DFT results

crystal & system & theory & remark & intrinsic coercive field for forward switching, from the steepest slope of the energy path [MV/cm] & intrinsic coercive field from max. dE/dP along the path, backward switching [MV/cm] \\
\hline
wurtzite AlN with Zn on 8.33% of the cation sites and Ti on 8.33% of the cation sites & stress-free, one quasi-random Al40Zn4Ti4N48 cell, uniform polarization reversal through the layered hexagonal structure & PBEsol & the same calculation in r2SCAN+rVV10 missed its lab check; real films switch at far lower fields & 20.8 & 20.0 \\
polar Pca2₁ HfO2 containing Ni on 3.12% of cation sites together with compensating O-site vacancies on 1.56% of O sites & stress-free, one quasi-random Hf31NiO63 cell, uniform polarization reversal with the polar and spacer layers swapping roles & PBEsol & the same calculation in r2SCAN+rVV10 missed its lab check; another path to the same state is lower; real films switch at far lower fields & 17.4 & 14.5 \\
nitrogen-doped polar orthorhombic ZrO2 (space group Pca2_1), N on 3.12% of anion sites, compensating V_O on 1.56% of O sites & stress-free, Zr32O61N2 cell, uniform polarization reversal with oxygen crossing the cation planes, through Pbcm & r2SCAN+rVV10 & this method missed its lab check; real films switch at far lower fields & 15.3 & 14.4 \\
polar orthorhombic (Pca21) HfO2 with Gd on 6.25% of the cation sites, Ti on 3.12% of the cation sites and compensating vacancies on 1.56% of the O sites & stress-free, one quasi-random Hf29Gd2TiO63 cell, uniform polarization reversal through the tetragonal structure & r2SCAN+rVV10 & this method missed its lab check; the tetragonal structure is distorted; real films switch at far lower fields & 13.4 & 17.4 \\
lanthanum- and scandium-doped Pca2_1 HfO2 with the two dopants on 6.25% and 6.25% of the cation sites respectively and 3.12% of the O sites vacant for charge compensation & stress-free, one quasi-random Hf28La2Sc2O62 cell, uniform polarization reversal with oxygen crossing the cation planes, through Pbcm & r2SCAN & the same calculation in r2SCAN+rVV10 missed its lab check; real films switch at far lower fields & 18.5 & 18.1 \\
Ga- and Ta-codoped o-HfO2 (Pca2₁), Ga at 12.5% and Ta at 12.5% of the cation sublattice & stress-free, one quasi-random Hf24Ga4Ta4O64 cell, uniform polarization reversal with the polar and spacer layers swapping roles & PBEsol & the same calculation in r2SCAN+rVV10 missed its lab check; real films switch at far lower fields & 12.4 & 8.5 \\
polar Pca2₁ ZrO2 containing Gd on 6.25% of cation sites together with compensating O-site vacancies on 1.56% of O sites & (111) film at -1% biaxial strain, one quasi-random Zr30Gd2O63 cell, uniform polarization reversal with oxygen crossing the cation planes, through Pbcm & r2SCAN & the same calculation in r2SCAN+rVV10 missed its lab check; real films switch at far lower fields & 16.0 & 14.2 \\
polar Pca2₁ orthorhombic HfO2 & (011) film at -3% biaxial strain, uniform polarization reversal through the tetragonal structure & r2SCAN & the same calculation in r2SCAN+rVV10 missed its lab check; real films switch at far lower fields & 17.7 & 17.8 \\
Gd- and Ta-codoped o-HfO2 (Pca2₁), Gd at 6.25% and Ta at 6.25% of the cation sublattice & stress-free, one quasi-random Hf28Gd2Ta2O64 cell, uniform polarization reversal through the tetragonal structure & r2SCAN+rVV10 & this method missed its lab check; real films switch at far lower fields & 15.6 & 16.3 \\
Ce-alloyed polar Pca2₁ Hf0.5Zr0.5O2 with Ce on 12.5% of cation sites & stress-free, one quasi-random Hf14Zr14Ce4O64 cell, uniform polarization reversal with oxygen crossing the cation planes, through Pbcm & LDA & the same calculation in r2SCAN+rVV10 missed its lab check; real films switch at far lower fields & 15.2 & 15.4 \\
Ta- and N-doped o-HfO2 (Pca2₁), Ta on 6.25% of cation sites and N on 3.12% of anion sites & stress-free, one quasi-random Hf30Ta2O62N2 cell, uniform polarization reversal with the polar and spacer layers swapping roles & PBEsol & the same calculation in r2SCAN+rVV10 missed its lab check; real films switch at far lower fields & 14.7 & 14.0 \\
Gd- and Ta-codoped o-ZrO2 (Pca2₁), Gd at 3.12% and Ta at 3.12% of the cation sublattice & stress-free, one quasi-random Zr30GdTaO64 cell, uniform polarization reversal with oxygen crossing the cation planes, through Pbcm & r2SCAN+rVV10 & this method missed its lab check; real films switch at far lower fields & 13.7 & 14.0 \\
Si-alloyed polar Pca2₁ HfO2 with Si on 6.25% of cation sites & (001) film at -3% biaxial strain, one quasi-random Hf30Si2O64 cell, uniform polarization reversal with the polar and spacer layers swapping roles & LDA & the same calculation in r2SCAN+rVV10 missed its lab check; real films switch at far lower fields & 18.4 & 18.2 \\
wurtzite ZnO with Be on 33.3% of the cation sites & stress-free, one quasi-random Zn32Be16O48 cell, uniform polarization reversal through the layered hexagonal structure & PBEsol & the same calculation in r2SCAN+rVV10 missed its lab check; real films switch at far lower fields & 27.1 & 28.1 \\
polar Pca2₁ ZrO2 containing Ca on 3.12% of cation sites together with compensating O-site vacancies on 1.56% of O sites & (111) film at 0% biaxial strain, one quasi-random Zr31CaO63 cell, uniform polarization reversal through the tetragonal structure & r2SCAN & the same calculation in r2SCAN+rVV10 missed its lab check; real films switch at far lower fields & 8.1 & 6.0 \\
wurtzite GaN with 25% Yb on the cation sublattice & stress-free, one quasi-random Ga36Yb12N48 cell, uniform polarization reversal through the layered hexagonal structure & LDA & the same calculation in r2SCAN+rVV10 missed its lab check; real films switch at far lower fields & 26.6 & 25.3 \\
polar orthorhombic (Pca21) Hf0.5Zr0.5O2 with Ge on 3.12% of the cation sites and uncompensated vacancies on 1.56% of the O sites & stress-free, one quasi-random Zr16Hf15GeO63 cell, uniform polarization reversal through the tetragonal structure & LDA & the same calculation in r2SCAN+rVV10 missed its lab check; real films switch at far lower fields & 14.4 & 6.7 \\
polar Pca2₁ ZrO2 containing Al on 6.25% of cation sites together with compensating O-site vacancies on 1.56% of O sites & stress-free, one quasi-random Zr30Al2O63 cell, uniform polarization reversal with oxygen crossing the cation planes, through Pbcm & r2SCAN & the same calculation in r2SCAN+rVV10 missed its lab check; real films switch at far lower fields & 16.5 & 13.3 \\
La- and Ta-codoped o-ZrO2 (Pca2₁), La at 12.5% and Ta at 12.5% of the cation sublattice & stress-free, one quasi-random Zr24La4Ta4O64 cell, uniform polarization reversal through the tetragonal structure & r2SCAN & the same calculation in r2SCAN+rVV10 missed its lab check; the polar phase is strongly distorted; real films switch at far lower fields & 6.7 & 6.6 \\
polar orthorhombic (Pca21) Hf0.5Zr0.5O2 with Al on 6.25% of the cation sites and compensating vacancies on 1.56% of the O sites & (001) film at -3% biaxial strain, one quasi-random Hf15Zr15Al2O63 cell, uniform polarization reversal with the polar and spacer layers swapping roles & r2SCAN+rVV10 & this method missed its lab check; real films switch at far lower fields & 9.8 & 6.0 \\
wurtzite AlN with 33.3% Sc on the cation sublattice & (0001) film at +3% biaxial strain, one quasi-random Al32Sc16N48 cell, uniform polarization reversal through the layered hexagonal structure & r2SCAN & the same calculation in r2SCAN+rVV10 missed its lab check; real films switch at far lower fields & 10.4 & 10.3 \\
polar orthorhombic (Pca21) HfO2 with In on 6.25% of the cation sites and Ta on 6.25% of the cation sites & stress-free, one quasi-random Hf28In2Ta2O64 cell, uniform polarization reversal with oxygen crossing the cation planes, through Pbcm & r2SCAN+rVV10 & this method missed its lab check; real films switch at far lower fields & 17.3 & 17.1 \\
Ce-alloyed polar Pca2₁ Hf0.5Zr0.5O2 with Ce on 6.25% of cation sites & stress-free, one quasi-random Hf15Zr15Ce2O64 cell, uniform polarization reversal with the polar and spacer layers swapping roles & PBEsol & the same calculation in r2SCAN+rVV10 missed its lab check; another path to the same state is lower; real films switch at far lower fields & 15.5 & 15.4 \\
polar orthorhombic (Pca21) HfO2 with Sc on 6.25% of the cation sites and Nb on 6.25% of the cation sites & stress-free, one quasi-random Hf28Sc2Nb2O64 cell, uniform polarization reversal with the polar and spacer layers swapping roles & r2SCAN+rVV10 & this method missed its lab check; another path to the same state is lower; real films switch at far lower fields & 15.6 & 15.5 \\
polar Pca2₁ HfO2 containing Ni on 9.38% of cation sites together with compensating O-site vacancies on 4.69% of O sites & stress-free, one quasi-random Hf29Ni3O61 cell, uniform polarization reversal with oxygen crossing the cation planes, through Pbcm & r2SCAN & the same calculation in r2SCAN+rVV10 missed its lab check; real films switch at far lower fields & 24.7 & 13.1 \\
polar Pca2₁ ZrO2 containing Sc on 6.25% of cation sites together with compensating O-site vacancies on 1.56% of O sites & (111) film at +2% biaxial strain, one quasi-random Zr30Sc2O63 cell, uniform polarization reversal through the tetragonal structure & LDA & the same calculation in r2SCAN+rVV10 missed its lab check; real films switch at far lower fields & 5.9 & 5.8 \\
polar Pca2₁ HfO2 containing Ca on 3.12% of cation sites together with compensating O-site vacancies on 1.56% of O sites & stress-free, one quasi-random Hf31CaO63 cell, uniform polarization reversal through the tetragonal structure & r2SCAN & the same calculation in r2SCAN+rVV10 missed its lab check; real films switch at far lower fields & 19.2 & 13.5 \\
wurtzite Al0.67Sc0.33N with 4.17% In on the cation sublattice & stress-free, one quasi-random Al30Sc16In2N48 cell, uniform polarization reversal through the layered hexagonal structure & r2SCAN & the same calculation in r2SCAN+rVV10 missed its lab check; real films switch at far lower fields & 14.3 & 14.7 \\
Si-alloyed polar Pca2₁ ZrO2 with Si on 6.25% of cation sites & (111) film at -1% biaxial strain, one quasi-random Zr30Si2O64 cell, uniform polarization reversal with oxygen crossing the cation planes, through Pbcm & r2SCAN+rVV10 & this method missed its lab check; real films switch at far lower fields & 29.0 & 17.3 \\
wurtzite Al0.67Sc0.33N with In on 16.7% of the cation sites & stress-free, one quasi-random Al24Sc16In8N48 cell, uniform polarization reversal through the layered hexagonal structure & PBEsol & the same calculation in r2SCAN+rVV10 missed its lab check; real films switch at far lower fields & 12.4 & 12.8 \\
Y- and Nb-codoped o-ZrO2 (Pca2₁), Y at 6.25% and Nb at 6.25% of the cation sublattice & (001) film at 0% biaxial strain, one quasi-random Zr28Y2Nb2O64 cell, uniform polarization reversal with oxygen crossing the cation planes, through Pbcm & LDA & the same calculation in r2SCAN+rVV10 missed its lab check; real films switch at far lower fields & 14.6 & 14.8 \\
Y- and Ta-codoped o-ZrO2 (Pca2₁), Y at 6.25% and Ta at 6.25% of the cation sublattice & (001) film at -2% biaxial strain, one quasi-random Zr28Y2Ta2O64 cell, uniform polarization reversal through the tetragonal structure & PBEsol & the same calculation in r2SCAN+rVV10 missed its lab check; real films switch at far lower fields & 9.9 & 9.9 \\